Task: estimate the HSE06 defect levels and relaxation energies in a Poisson and trap-rate device model result for a gate stack of 5 nm HfO2 on 3 nm SiO2 with isolated Sn dopants in the HfO2.
Answer: memory window ΔVth 3.17 V, log10 of the retention time in seconds 3.62 and log10 erase time (s) -3.31